{"formula": "amorphous InGaZnO4 with a low mass density of 5.53 g cm⁻³", "case": "O atom (bonded to 2 In and 2 Ga; 3.97 Å from the defect) at interstitial H (charge +1; as a hydroxyl; nearest metals Ga at 2.3 Å, In at 2.8 Å, In at 2.9 Å, In at 3.2 Å and In at 3.3 Å)", "xc": "LAK on r2SCAN geometries", "remark": "such values missed their lab check; a learned potential made the glass", "oxygen-17 quadrupolar coupling C_Q [MHz]": 3.72}